Computed values

When hydrogen at an interstitial site in LiNbO3-type TiZnO<sub>3</sub> [R3c] is calculated with the study of a defect (r2SCAN, against HSE06's band edges, with one trapped carrier's self-interaction removed), the energy of formation of the defect with the Fermi energy at the gap centre, in the growth limit that favours it is 0.49 eV.